Simulation summary

Crystal  System  Method  Remark  log10 of the forward rate constant in s⁻¹ at 200 °C  log10 of the forward rate constant in s⁻¹ at 300 °C  log10 of the forward rate constant in s⁻¹ at 400 °C
reaction Me-amd* → CH3NC(CH3)NCH2* + H* on Ru(10-15) precovered with 23.6 B per nm²  1.35 nm² cell, Me-amd: N,N'-dimethylacetamidinate  harmonic transition-state theory on r2SCAN+rVV10//rev-vdW-DF2  the same calculation in rev-vdW-DF2 missed its lab check on clean surfaces' barriers; the surface itself rearranges; the layer rearranges into a higher form than its reference, and a lower one may exist; the barrier may be far too high, as the path may not begin at the reactant's lowest pose; the search may have missed a lower arrangement of the layer; the barrier may be too low, as DFT didn't follow the whole path  -0.1  2.1  3.6